Simulation summary

We ran rev-vdW-DF2 on SnGe3Se4 (space group Pm) and found that its unit-cell parameter b is 3.956 angstrom, its unit-cell edge length c is 11.18 angstrom, its crystallographic density D_x is 5.519 g/cc, its mean NN distance is 2.615 angstrom, its conventional-cell β is 90.35 degrees and its maximum first-shell Sn–neighbour separation r_max is 2.807 angstrom.